At the transition-state theory on rev-vdW-DF2//r2SCAN+rVV10 (no better than guessing on published processes) level, the initial uptake of tetrakis(ethylmethylamido)hafnium with no inhibitor on bare Cu(111) versus amorphous Si2N2O with 1.7 NH2, 3.4 OH and 3.4 NH per nm² (p_precursor = 10 Pa) (remark: this method missed its lab check on sticking probabilities; first steps on ideal surfaces, not a film's selectivity; one patch of a glass that a learned potential made; the slab has a lower form; this approach missed its lab check on selectivity; uptake on Cu(111) may be too high; uptake on Si2N2O may be too high) shows a log10 of the uptake rate ratio of Cu(111) to Si2N2O at 150 °C of 0.0, a log10 of the uptake rate ratio of Cu(111) to Si2N2O at 250 °C of -0.4 and a log10 of the uptake rate ratio of Cu(111) to Si2N2O at 350 °C of -1.5.